DFT results

HSE06 predicts that a Hg2MgS2Se(11-20) slab (space group No. 156) (thickness t = 4.2 Å) has a computed bandgap energy of 3.32 eV.